Simulation summary

Within PBEsol, MgZn5Ge3O12 in P1, #1 is found to have a one-third of the trace of the high-frequency dielectric tensor of 3.489 and a direction-averaged n(0) of 1.868.